DFT results

Ta substituting for Al in wurtzite aluminium nitride (neutral, 2 unpaired electrons, 1e20 defects/cm³) was studied in r2SCAN + T-matrix and Boltzmann transport (remark: this method missed its lab check; leaves out scattering by the defect's spin or reorientation), where its κ_L (⊥ c, 300 K) equals 102 W/mK and its lattice thermal conductivity along the c axis at room temperature equals 108 W/mK.
Within PBEsol, Ta5Ge3 [I4/mcm] (r2SCAN structure) is found to have a specific Sharvin conductance, (001) plane of 0.309 ×10¹⁵ S/m², a specific Sharvin conductance, (100) plane of 0.276 ×10¹⁵ S/m², a specific Sharvin conductance, (110) plane of 0.287 ×10¹⁵ S/m², a specific Sharvin conductance, (101) plane of 0.313 ×10¹⁵ S/m² and a specific Sharvin conductance, (111) plane of 0.314 ×10¹⁵ S/m².